Calculated properties

## the aqueous oxidation of the Si-H bond of SiH-H on an edge of a ten-atom cage cut from silicon and capped with H, as on a (100) face (a cluster model of silicon) by ClO⁻, 3 further explicit waters, etchant at 1 mol/L, multistep oxidation
PBE0-D3(BJ)/SMD//B3LYP-D4 results
remark: this method missed its lab check
Gibbs energy of the reactant complex relative to the separated reactants (25 °C): 44.9 kJ/mol
Gibbs energy of the intermediate relative to the separated reactants (adduct, 25 °C): 48.3 kJ/mol
Gibbs energy of the second transition state relative to the separated reactants (H-O forms, Si-H breaks and O-Cl breaks, 25 °C): 74.4 kJ/mol
Gibbs energy of the product complex relative to the separated reactants (25 °C): -361.5 kJ/mol

## amorphous indium zinc oxide with an atomic In:Zn ratio of 5:1, Zn atom (bonded to 4 O; 2.51 Å from the defect) at interstitial H (charge -1; as a hydroxyl; nearest metals Zn at 2.5 Å, Zn at 2.6 Å, In at 2.7 Å, In at 2.7 Å and In at 2.8 Å)
HSE06 on r2SCAN geometries results
remark: such values missed their lab check; a learned potential made the glass; it may ionize in a larger cell; metals trap two of the electrons, and in HSE06 such forms are almost never as stable as charge +1
quadrupole coupling C_Q of ⁶⁷Zn: -7.3 MHz

## amorphous gallium zinc oxide with an atomic Ga:Zn ratio of 1:1, O atom (neighbours Ga at 1.85 Å (which has 4 O), Ga at 1.86 Å (4 O), Zn at 2.10 Å (3 O); 3.36 Å from the defect) at an O vacancy (charge 0; the missing O was bonded to 2 Ga and 1 Zn; nearest metals Ga at 1.6 Å, Zn at 1.7 Å, Ga at 2.8 Å, Zn at 3.0 Å and Ga at 3.2 Å)
r2SCAN ΔSCF results
remark: not checked against measurements; a learned potential made the glass
core-level O 1s binding-energy shift (relative to its element's mean in the defect-free film): -0.43 eV

## a-HfAl₂O₅, reaction Hf-O + NH3 → Hf-NH2 + H-O of one molecule with one Hf-O bond, single 3.89 Å bond chosen for low E_TS, 6 O around the attacked Hf, 1 Al and 2 Hf around the leaving O, whose other bonds make 64°, 67° and 134° with this one
r2SCAN+rVV10 results
remark: a learned potential made the glass; other bonds change too; the attacked bond doesn't fully break; counted from a lower form of the glass
zero-point correction to the reaction energy (from the free gas and the empty glass): 0.13 eV

## NH₂* → NH* + H* on D0₂₃-ZrAl₃(110), Al-terminated
optB88-vdW//rev-vdW-DF2 results
remark: not checked against measurements
reaction energy (each species adsorbed separately): 0.10 eV

## F at the metal/ceramic-type coincidence boundary joining Cu(111) to the Si-terminated (111) face of 3C-SiC, 0.72 nm² of interface per solute atom, surface cell ratio 13:9, relative rotation 13.9°, residual SiC strain -1.4% / -1.4%
PBEsol results
remark: the same calculation in r2SCAN missed its lab check; an idealized interface, with no sites tried inside the SiC; the conductor would break within itself first
Rice-Wang change in the work of separation per solute atom (negative if embrittling) (solute on the Cu fracture surface): -0.29 eV

## gaseous BeCl, name: beryllium monochloride
G0W0@ωB97X-D3(BJ)//ωB97X-D3(BJ) results
remark: not checked against measurements
binding energy of occupied level 1 (counted from the highest, with levels of like energy grouped): 8.9 eV
binding energy of occupied level 2 (counted from the highest, with levels of like energy grouped): 12.5 eV
binding energy of occupied level 3 (counted from the highest, with levels of like energy grouped): 14.4 eV
binding energy of occupied level 4 (counted from the highest, with levels of like energy grouped): 25.2 eV

## O-covered Ir(111) (0.25 ML, fcc sites, 2×2), surface Ir atom (bonded to H and 9 Ir; 1.2 Å below the adsorbate-free surface's top heavy atom) beside reacted AlH3(NMe3) (split into C3H11AlN (on Ir and O) and H (on Ir)), areal coverage of 0.98 per square nanometer
PBEsol ΔSCF on r2SCAN+rVV10 geometries results
remark: its lab check passed, but had no case like this; other products may be lower
core-level Ir 4f7/2 binding energy (from the Fermi level, calibrated to one measured line): 60.43 eV
core-level Ir 4f7/2 binding-energy shift (relative to the substrate's own line): -0.38 eV

## Ti-doped polar orthorhombic ZrO₂ (Pca2₁) with Ti on 12.5% of cation sites, (111) thin film, in-plane biaxial strain 0%, one Zr₂₈Ti₄O₆₄ quasirandom supercell, homogeneous ferroelectric switching with the path passing through the tetragonal polymorph
r2SCAN results
remark: not checked against measurements
switching barrier: 32.7 meV per formula unit
energy of the reversed state relative to the start, with the dopants left in place: 6.1 meV per formula unit
spontaneous polarization (half the charge switched along c): 46.4 μC/cm²

## α-cristobalite SiO₂(101) surface with 4.9 single silanol groups per nm², N atom (in C6H18N3V; bonded to 2 C and V; one of 3 alike) of the adsorbed product of the step O-H* + V(NMe2)4 → O-V(NMe2)3* + HNMe2, areal coverage of 0.61 per square nanometer
PBEsol ΔSCF on r2SCAN+rVV10 geometries results
remark: its lab check passed, but had no case like this; the product may have lower forms
core-level N 1s binding energy (from the vacuum level of the adsorbate-free surface, calibrated to one measured line): 403.69 eV

## NiSi₂ [Fm-3m, #225], Pd_{Si}
optB86b-vdW on r2SCAN geometries results
remark: not checked against measurements; may not be converged with the cell's size
solution energy (against bulk Pd and bulk Si): -0.88 eV

## α-Ga₂O₃:Ge (R-3c) with Ge_Ga on 6.25% of Ga sites, 2.6×10²¹ cm⁻³, neutral dopants arranged periodically, fixed undoped r2SCAN cell, without spin-orbit interaction
r2SCAN results
remark: not checked against measurements
shift of the valence band edge on doping (aligned at the host's cores): -0.076 eV
spectral weight kept by the valence band edge: 97 %
share of the valence band edge on Ge: 0.1 %
shift of the conduction band edge on doping (aligned at the host's cores): -0.271 eV
spectral weight kept by the conduction band edge: 97 %
share of the conduction band edge on Ge: 7.0 %